First-principles data

formula; space group; system; method; magnetic moment [μB/atom]
cubic Co7Ge; #225; -; DFT-PBEsol; 1.18
Cs2MoOF5; I4mm; -3.6% biaxial strain in the (001) plane, other dimensions held; TASK; 0.11
tetragonal PdPtFeTa; #119; -; DFT-PBEsol; 0.46
tetragonal Mn2As; #129; -; TASK; 2.73
tetragonal FeO; #131; in the CuO lattice; MS-B86bl; 1.57
TbCuP2; I-4m2; -; DFT-r2SCAN; 1.49
cubic Mn2CrSi; #225; in the WMn2Si lattice; DFT-PBEsol; 0.03
tetragonal MnK2Cl4Br2; #139; (001)-plane biaxial strain: +2.4%, cell clamped out of plane; DFT-HSE06; 0.33
rhombohedral IrBaF6; #166; (11-20)-plane biaxial strain: +1.5%, cell clamped out of plane; DFT-r2SCAN; 0.12
orthorhombic MnHgBeSe3; #44; in the BeHgCdSe3 lattice; DFT-HSE06; 0.83
trigonal VWS3Se; #156; biaxially strained by +0.5% in the (0001) plane; r²SCAN+D3(BJ); 0.15
orthorhombic MnFe3B2; #42; -; optB86b-vdW; 1.11